compound	space group	case	theory	remark	result
reconstructed hydroxylated (0001) surface of hexagonal La2O3 with 5.0 of its OH groups per nm² replaced by bromine	-	lateral cell area of 1.20 nm²	r2SCAN+rVV10	a rebuilt layer, which a real surface needn't reach	avg. Bader partial charge, added Br on 3 La -0.72 e; d(Br-La), mean for added Br bonded to 3 La 3.133 Å
*HCOOH → *CHOH + *O on (CH3)3CN*-precovered Mo(321), 3.0 (CH3)3CN* nm⁻²	-	simulation cell of 1.67 nm² in the surface plane	rev-vdW-DF2	the layer has a lower arrangement that the search missed; counts from the reactant's rearranged layer; the search may have missed a lower arrangement of the layer	O-C bond length in the transition state (breaking bond) 1.80 Å; ν_imag of the transition state (magnitude, slab frozen) 473 cm-1; net Bader charge of the adsorbate at the transition state -1.27 e; zero-point energy contribution to the forward activation barrier -0.07 eV
ordered Hf0.5Zr0.5O2	Pc, monoclinic	complex formed by magnesium on the hafnium site and silicon on the hafnium site, polar orthorhombic polymorph, (001) planes occupied alternately by hafnium and zirconium, defect with net charge -1, electron spin 1/2 and symmetry close to C1	DD-PBE0 on HSE06 geometries	this charge is never the stable one	total spin population on the Hf atoms -0.02 electrons; total spin population on the Mg atoms 0.00 electrons; total spin population on the O atoms 1.03 electrons; total spin population on the Si atoms 0.00 electrons; total spin population on the Zr atoms -0.01 electrons
SiO2(101) (α-cristobalite, 4.9 single silanols/nm²)	-	band of the Si-O stretch of OH bonded to Si (mixed with the bend of OH bonded to Si; motion of the slab's own bonds; the lower in wavenumber of 2 such; one mode per cell) at the reacting site after the step O-MoCl4* + N2H4 → O-MoCl3(NHNH2)* + HCl (earlier: MoCl5 binds at O-H and loses Cl as HCl), lateral cell size 1.6 nm²	r2SCAN+rVV10	such values missed their lab check in r2SCAN+rVV10; the product may have lower forms	ω_harm 930 cm-1